formula, case, theory, Eckart tunneling factor at the highest transition state (100 °C), Eckart tunneling factor at the highest transition state (200 °C), Eckart tunneling factor at the highest transition state (300 °C), Eckart tunneling factor at the highest transition state (400 °C)
gas-phase reaction Si(CH3)3(N(CH3)2) + CH3CH2OH → Si(CH3)3(OCH2CH3) + HN(CH3)2, -, ωB97M-V//ωB97X-D3(BJ), 1.1, 1, 1, 1
the gas-phase silylation ZrCl4 + Si2Cl6 → Zr(SiCl3)Cl3 + SiCl4, -, ωB97M-V//ωB97X-D3(BJ), 1, 1, 1, 1
RhCp(CO)2 + CH3CH2OH → Rh(CH3CH2O)(CO)2 + CpH (gas phase), -, ωB97M-V//ωB97X-D3(BJ), 1, 1, 1, 1
gas-phase oxidative addition CuCp + CH3CH2I → Cu(C2H5)CpI, -, ωB97M-V//ωB97X-D3(BJ), 1, 1, 1, 1
the gas-phase abstraction Ru(acac)2(CO)2 + OH → Ru(CH3C(O)CHC(CH2)O)(acac)(CO)2 + H2O, acac: acetylacetonate, ωB97M-V//ωB97X-D3(BJ), 1, 1, 1, 1
gas-phase ligand-exchange reaction SiHCl2CH3 + Al(CH3)3 → SiHCl(CH3)2 + Al(CH3)2Cl, -, ωB97M-V//ωB97X-D3(BJ), 1, 1, 1, 1
formation of MoHBr(CO)5 from Mo(CO)5 and HBr by gas-phase oxidative addition, -, ωB97M-V//ωB97X-D3(BJ), 1, 1, 1, 1
the gas-phase oxidative addition Rh(CH2CHCH2)(CO)2 + GeH4 → RhH(CH2CHCH2)(GeH3)(CO)2, -, ωB97M-V//ωB97X-D3(BJ), 1, 1, 1, 1
gas-phase protolysis Mo((CH3)3CN)2(N(CH3)2)2 + H2O2 → Mo((CH3)3CN)2(N(CH3)2)(OOH) + HN(CH3)2, -, ωB97M-V//ωB97X-D3(BJ), 1, 1, 1, 1
gas-phase insertion reaction of GeH2 with SiCl(CH3)3 giving CH3Si(CH3)2GeH2Cl, -, ωB97M-V//ωB97X-D3(BJ), 1, 1, 1, 1
gas-phase formation of SiH2IOCH(CH3)2 and HI from SiH2I2 and CH3CH(CH3)OH by protonolysis, -, ωB97M-V//ωB97X-D3(BJ), 1, 1, 1, 1